{"compound": "w-indium(III) nitride", "system": "substitutional Al impurity at the In site, uncharged defects, mean over crystal directions", "method": "HSE06 (partly with r2SCAN force constants) + T-matrix and Boltzmann transport", "remark": "the same calculation in r2SCAN missed its lab check", "threshold defect concentration (10% decrease in lattice thermal conductivity κ_lat, 300 K) [cm⁻³]": 6.7e+18, "threshold defect concentration (50% decrease in lattice thermal conductivity κ_lat, 300 K) [cm⁻³]": 1.3e+20}